First-principles data

HSE06 on r2SCAN geometries gives an In atom (bonded to 6 O at 2.08 to 2.28 Å) in amorphous InGaZnO4 of low density (5.53 g/cm³) (defect-free, quenched sample 2) (remark: such values missed their lab check, which had only other elements; a learned potential made the glass; the sign means little, as η is near 1) a nuclear quadrupole interaction constant C_Q(¹¹⁵In) of -165 MHz.